First-principles data

Task: estimate the r2SCAN+rVV10 result for initially clean Cu(111) after adsorption of 4.6 H atoms per nm² (surface area of 0.66 nm² per cell).
Answer: number of broken back bonds in the cell 0.0

Task: estimate the r2SCAN+rVV10 result for hydroxylated monoclinic HfO₂(001) with a bridging OH coverage of 7.6 per nm², in which 0.9 OH per nm² have been replaced by Cl (surface area of 1.05 nm² per cell).
Answer: number of broken back bonds in the cell 0.0